Computed values

With r²SCAN, we obtain for Co2 Fe2 Ni1 [R$\bar{3}$m] a density of 8.45 g/cm³, an energy above competing phases of 103 meV/atom, a cohesive energy of 4.77 eV/atom and a states at Fermi level of 0.80 per eV per atom.